formula	system	functional	remark	spin population summed over all Al atoms [electrons]	spin population summed over all Mg atoms [electrons]	spin population summed over all O atoms [electrons]
sapphire (Al₂O₃)	complex formed by Mg at the Al position and an Al-site vacancy, charge -1, spin 1/2, about C1 symmetry	HSE06	the ground state is unsure	-0.01	0.00	1.01